Calculated properties

formula, system, functional, atomic-sphere-projected spin magnetic moment of the molybdenum at 169.25 fs into the trajectory [μB], atomic-sphere-projected spin magnetic moment of the molybdenum at 222.58 fs into the trajectory [μB]
clean Mo(100) + 1.3 N/nm², "recoil ejection of Mo from the surface, outward kick perpendicular to the surface on the Mo atom (9 Mo-Mo plus 1 Mo-N surface bonds, 0.60 Å below the top atom), 0.79 nm² supercell at 0 K, one trajectory after 6.792 eV recoil", r2SCAN molecular dynamics, 4.51, 4.55